First-principles data

SnAu₃ (#59) was studied in DFT (PBEsol), where its softest optical mode frequency at q = 0 (negative if unstable) equals 34.09 cm⁻¹.
Within DFT (PBEsol), B₂NP (#122) is found to have a softest optical mode frequency at q = 0 (negative if unstable) of 391.2 cm⁻¹, a relative permittivity εr (electronic contribution, averaged over directions) of 7.864, an average lattice thermal conductivity at 300 K of 218.9 W/mK, a phonon thermal conductivity κph in the plane normal to c at 300 K of 227.6 W/mK, a phonon thermal conductivity along the c-axis at 300 K of 201.5 W/mK and a mean phonon thermal conductivity κph at 300 K, excluding phonon-isotope scattering of 235.5 W/mK.
Within DFT (PBEsol), ordered HgS₀.₅Te₀.₅ (#160) is found to have a softest optical mode frequency at q = 0 (negative if unstable) of 18.77 cm⁻¹.
Al₄Mo₂Sc (#139) was studied in SevenNet-0 (machine-learned potential), where its softest optical mode frequency at q = 0 (negative if unstable) equals 73.07 cm⁻¹.
GaCoBa₂ (#160) (ε_[11-20] = +0.5%, uniaxial) was studied in r2SCAN meta-GGA, where its softest optical mode frequency at q = 0 (negative if unstable) equals 30.70 cm⁻¹.
Within MACE-MPA-0+D3(BJ) (machine-learned potential), POFCl₂ (#14) (P = 4 GPa) is found to have a softest optical mode frequency at q = 0 (negative if unstable) of 60.40 cm⁻¹.
TiSrO₃ (#11) (ε_[001] = +3%, uniaxial) was studied in DFT (PBEsol), where its softest optical mode frequency at q = 0 (negative if unstable) equals 60.72 cm⁻¹, its relative permittivity εr (electronic contribution, averaged over directions) equals 3.570 and its long-wavelength index of refraction (isotropic average) equals 1.889. Experimentally, unstrained TiSrO3 (Pm-3m) has a refractive index of 2.41 (visible light). Experimentally, unstrained TiSrO3 (perovskite, Pm-3m) has an electronic permittivity of 5.2.
Within DFT (PBEsol), AgK₅O₂S (#123) is found to have a softest optical mode frequency at q = 0 (negative if unstable) of 52.08 cm⁻¹.
Within r2SCAN meta-GGA, SnB₂TiO₆ (#148) ((11-20)-plane biaxial strain: -1.6%) is found to have a softest optical mode frequency at q = 0 (negative if unstable) of -47.79 cm⁻¹, a relative permittivity εr (electronic contribution, averaged over directions) of 5.481 and a long-wavelength index of refraction (isotropic average) of 2.341.
Within DFT (PBEsol), Al₂BAs₃ (#156) (ε_[0001] = -1%, uniaxial) is found to have a softest optical mode frequency at q = 0 (negative if unstable) of 60.24 cm⁻¹, an average lattice thermal conductivity at 300 K of 28.12 W/mK, a phonon thermal conductivity κph in the plane normal to c at 300 K of 30.29 W/mK, a phonon thermal conductivity along the c-axis at 300 K of 23.78 W/mK and a mean phonon thermal conductivity κph at 300 K, excluding phonon-isotope scattering of 28.29 W/mK.
Within DFT (PBEsol), PbSn₂Si (#5) (keeping the Sn₂GeSi lattice) is found to have a softest optical mode frequency at q = 0 (negative if unstable) of -43.20 cm⁻¹.
Within PET-MAD-S 1.6 (machine-learned potential), ordered Sn₀.₂₅Ge₀.₇₅Pb₂ (#156) is found to have a softest optical mode frequency at q = 0 (negative if unstable) of 12.63 cm⁻¹.